First-principles data

single molybdenum adatom on a pseudomorphic ruthenium monolayer on molybdenum (110)
functional: r2SCAN+rVV10
remark: not checked against measurements; the added element's arrangement is assumed
adatom migration barrier for hopping in the most favorable direction: 0.650 eV
adatom–substrate atom exchange barrier: 0.612 eV

O adatom on Ru(0001)
functional: DFT (PBEsol)
remark: the same calculation in r2SCAN+rVV10 missed its lab check on barriers
adatom migration barrier for hopping in the most favorable direction: 0.724 eV

single molybdenum adatom on Cu(111) whose surface layer is a quarter Pd
functional: r2SCAN+rVV10
remark: not checked against measurements; the added element's arrangement is assumed
adatom migration barrier for hopping in the most favorable direction: 0.122 eV

Ir/Co(0001) (single adatom, 1.5% biaxial compression)
functional: r2SCAN+rVV10
remark: not checked against measurements
adatom migration barrier for hopping in the most favorable direction: 0.037 eV